PET-OMAD-S (machine-learned potential) run on AgCu2VSe4 [P-42m] finished: minimum optical phonon frequency ω_min at the Γ point (imaginary modes negative) = 57.14 cm^-1